Hf4Ru7As6 (space group Im-3m, #229), O(i); DFT-r2SCAN; binding energy (BE) of one additional O atom 1.27 eV; partial atomic volume of a single added O atom 11.7 Å3; difference in total cell magnetic moment (with minus without one interstitial O atom) 0.00 μB
DyBiSbAsSe6 (space group P21/m, #11), O(i); r2SCAN+rVV10 (remark: in a cell of 40 atoms); binding energy (BE) of one additional O atom 1.65 eV; partial atomic volume of a single added O atom 12.5 Å3